Computed values

MgSn<sub>2</sub>As<sub>2</sub> (magnesium tin arsenide), slab cut parallel to the (11-20) plane, roughly 8 angstroms thick, using the ordered phase's crystallographic axes, outermost tin atoms replaced by germanium | DFT-r2SCAN | electron affinity: 4.60 eV
intermetallic TaW<sub>2</sub>Mo (space group F-43m, cubic) | DFT-PBEsol | elastic constant C44: 113.0 GPa | Poisson's ratio (Hill average): 0.305 | longitudinal speed of sound in a polycrystal: 5.215 km/s | transverse speed of sound in a polycrystal: 2.763 km/s | elastic Debye temperature: 365.0 K